Simulation summary

La2 Nb1 O5 (I4/m, no. 87), La_{Nb}⁰ defect, 32-atom cell by r²SCAN+D3(BJ) => calculated widest DOS gap near the Fermi level EF 2.040 eV, calculated highest occupied to lowest unoccupied eigenvalue gap 2.040 eV